Compound & Symmetry & System & Method & Remark & Relative energy vs. I$\bar{4}$2m ordering [meV/atom] \\
\hline
orthorhombic YLu$_{3}$Cu$_{4}$C$_{4}$ & #25 & - & HSE06 & doubtful: it includes the strain energy of another functional's geometry & -0.033 \\
orthorhombic CdHg$_{3}$S$_{4}$ & #25 & - & HSE06 & - & -0.227 \\
MgHg2ZnSe4 & Aem2 & - & PBEsol & - & 2.305 \\
monoclinic MgLi$_{2}$SiS$_{4}$ & #5 & - & r²SCAN & doubtful: it includes the strain energy of another functional's geometry & -10.54 \\
Mg2CuScS4 & Pmm2 & - & PBEsol & - & 46.47 \\
monoclinic Hg$_{3}$ZnTe$_{4}$ & #7 & - & HSEsol & doubtful: it includes the strain energy of another functional's geometry & 3.432 \\
Cu2CdSiS4 & C2 & - & HSE06 & doubtful: it includes the strain energy of another functional's geometry & 16.86 \\
K2HgSiTe4 & P4/nbm & P-42m order with 100% unlike pairs & HSE12 & doubtful: it includes the strain energy of another functional's geometry & 19.84 \\
Cu2CdSnTe4 & P1 & - & HSE06 & doubtful: it includes the strain energy of another functional's geometry & 72.10 \\
triclinic Cs$_{4}$SrCaMg$_{2}$Bi$_{4}$ & #1 & - & r²SCAN & - & 2.514 \\
orthorhombic Ag$_{3}$BiSe$_{4}$ & #25 & - & HSE06 & doubtful: it includes the strain energy of another functional's geometry & 77.77 \\
monoclinic In$_{4}$SnSb$_{2}$Se & #5 & - & PBEsol & - & 8.626 \\
orthorhombic Cu$_{2}$CdGeSe$_{4}$ (copper cadmium germanium selenide) & #39 & - & SevenNet-l3i5 (machine-learned potential) & - & 12.60 \\
orthorhombic Cd$_{4}$AsSe$_{2}$I & #40 & - & HSE06 & - & 6.448 \\
orthorhombic Mg$_{2}$AuInS$_{4}$ & #25 & - & PBE0 & doubtful: it includes the strain energy of another functional's geometry & 47.33 \\
orthorhombic Ag$_{2}$ZnSnS$_{4}$ (AZTS) & #40 & - & WC & - & 8.931 \\